CsH₂N (Cm, No. 8), +2% equibiaxial strain in (100) by vdW-DF2 → strain energy E_s 0.748 meV atom⁻¹, mean in-plane stress (negative in compression) 0.429 GPa